Computed values

r²SCAN gives the lithium yttrium fluoride LiYF₄ in I4₁/a an ε_∞ of 2.25.
r²SCAN predicts that the rubidium calcium iridium hydride RbCaIrH₆ in F-43m has an ε_∞ of 3.45, a lowest zone-center optical phonon frequency of 96 cm^-1, a highest zone-centre phonon wavenumber with the longitudinal-optical (LO) correction of 2035 cm^-1 and a mean infrared-active phonon frequency of 98 cm^-1.
r²SCAN predicts that BBe₂F₂LiO₃ in Ccc2 has an ε_∞ of 1.87.
r²SCAN gives Lu₂Na₃O₁₂P₃ in C2/c an ε_∞ of 2.58, a lowest zone-center optical phonon frequency of 44 cm^-1 and a highest zone-centre phonon wavenumber with the longitudinal-optical (LO) correction of 1188 cm^-1.
r²SCAN predicts that Be2P2O7 in C2/m has an ε_∞ of 2.24.
HSE06 predicts that Hf2Au2GaAl in P-4m2 has an ε_∞ of 17.26, a lowest zone-center optical phonon frequency of 89 cm^-1 and a highest zone-centre phonon wavenumber with the longitudinal-optical (LO) correction of 289 cm^-1.
r²SCAN predicts that SrHfS3 in Pnma has an ε_∞ of 6.53.
r²SCAN predicts that cubic perovskite Cl₃CsMg in Pm-3m has an ε_∞ of 2.86, a lowest zone-center optical phonon frequency of 86 cm^-1, a highest zone-centre phonon wavenumber with the longitudinal-optical (LO) correction of 301 cm^-1 and a mean infrared-active phonon frequency of 135 cm^-1.
r²SCAN predicts that the lithium yttrium magnesium antimonide LiYMgSb₂ in P3m1 has an ε_∞ of 11.37, a lowest zone-center optical phonon frequency of 86 cm^-1 and a highest zone-centre phonon wavenumber with the longitudinal-optical (LO) correction of 323 cm^-1.
As measured, PbF2 (Fm-3m) has an electronic permittivity of 2.9 (fluorite, approximate value). r²SCAN predicts that the lead fluoride PbF₂ in Fm-3m has an ε_∞ of 3.18, a lowest optical phonon frequency of 105 cm^-1 and a highest zone-centre phonon wavenumber with the longitudinal-optical (LO) correction of 328 cm^-1.
r²SCAN gives RuOsGe2Si in Pbcn an ε_∞ of 20.31.
r²SCAN gives the cesium mercury selenide Cs₆HgSe₄ in P6₃mc an ε_∞ of 4.10.